HSE06 on r2SCAN geometries gives an O atom (neighbours Ga at 1.82 Å (which has 3 O), Ga at 1.84 Å (4 O), Zn at 1.99 Å (4 O); 3.09 Å from the defect) at an O vacancy (charge +1; the missing O was bonded to 1 In, 1 Ga and 2 Zn; nearest metals Ga at 1.9 Å, Zn at 2.0 Å, In at 2.5 Å, Zn at 2.6 Å and Zn at 3.3 Å) in amorphous InGaZnO4 (remark: a learned potential made the glass; it may ionize in a larger cell; this form is never the stable one in HSE06) an integrated s spin density within the atom's PAW sphere of 0.005 electrons and a n_p↑ − n_p↓ within the atomic PAW sphere of 0.032 electrons.